First-principles data

Compound; System; Functional; Net spin on the atom (in its Voronoi cell) [electrons]
elemental silicon-I; Vac_{Si}–Zn_{Si}, charge -1, spin 1/2, about Cs symmetry, nucleus: Si with 3 Si at 2.35 to 2.39 Å and 1 Zn at 2.73 Å, 5.51 Å from the atom with the most spin; r2SCAN on HSE06 geometries; 0.177